Q: What does r2SCAN meta-GGA give for La2AgAuGa4 [Amm2, orthorhombic]?
A: The bulk elastic modulus is 78 GPa.

Q: What does HSE06 hybrid DFT give for a Te-on-Br substitution (TeBr) (6-fold site) in ordered Rb0.5Li0.5Br [P4/nmm, tetragonal] (1 of 16 replaced) (remark: doubtful: the cell's symmetry or starting geometry may have kept it from a lower structure)?
A: The substitutional energy is 3.3 eV.

Task: estimate the DFT (PBEsol) result for a neutral vacant Y site (VY) (12-fold site) in Y3Ru3Zn8 [C2/m, monoclinic] (28-atom simulation cell, with respect to the elemental phases).
Answer: formation energy E_f 3.2 eV

Task: estimate the PBEsol+DMFT result for Co2Cu5 [C2/m, monoclinic].
Answer: maximum PM-phase persistent d-shell moment 0.896 Bohr magnetons, max. instantaneous d moment 1.616 Bohr magnetons and quasiparticle mass enhancement 2.346